Computed values

Al6CuTa (#123), neutral Al on the Ta site, periodic cell with 32 atoms / HSE06 / average DOS within approximately ±0.4 eV of the Fermi level 0.377 states/eV per atom
GaY4TeSe2 (#10), Sn-for-Ga substitution, substituted fraction x = 1/4 / HISS / average DOS within approximately ±0.4 eV of the Fermi level 0.279 states/eV per atom